Simulation summary

## Ti12Mo4N15 (P-3m1, #164)
r2SCAN results
net magnetic moment μ: 0.00 μB/atom

## PdCuAl2 (Fm-3m, #225)
r2SCAN results
net magnetic moment μ: 0.00 μB/atom

## K16Cd8Te15 (P1, #1)
r2SCAN+rVV10 results
net magnetic moment μ: 0.00 μB/atom

## V2RuHg (P4/nmm)
r2SCAN results
remark: the magnetic order is undecided
net magnetic moment μ: 0.52 μB/atom

## NaBi3O3SICl (P21/m)
r2SCAN+rVV10 results
net magnetic moment μ: 0.00 μB/atom

## CaIr2P2 (P3221, #154)
r2SCANh results
net magnetic moment μ: 0.00 μB/atom

## AgHfTi2Se6 (P-31m, #162)
r2SCAN results
net magnetic moment μ: 0.00 μB/atom

## BaMg3CdTe5 (P213, #198)
r2SCAN+rVV10 results
net magnetic moment μ: 0.00 μB/atom

## In2MoO6 (P321, #150)
r2SCAN results
net magnetic moment μ: 0.00 μB/atom

## Sb7Te (P3m1, #156)
LDA results
net magnetic moment μ: 0.00 μB/atom

## CaCu3Pt4O12 (Im-3, #204)
r2SCAN results
net magnetic moment μ: 0.00 μB/atom

## TaTeSe (P-3m1, #164)
r2SCAN+rVV10 results
net magnetic moment μ: 0.00 μB/atom